Computed values

Si2CGe (11-20) (P3m1), 8.7 Å film; DFT-PBE; electron affinity 4.38 eV
La2B4O8BrCl (P1); DFT-PBEsol (remark: doubtful); orientationally averaged effective hole mass (harmonic average) 2.183 m0